Computed values

crystal  symmetry  system  method  CBM depth below vacuum [eV]
InAl4P4As  R3m  (11-20) surface, 7.9 Å film  hybrid DFT (HSE06)  4.0
hexagonal gadolinium oxysulfide  P-3m1  (11-20) surface, film 5.7 angstroms in thickness  HSE03  1.9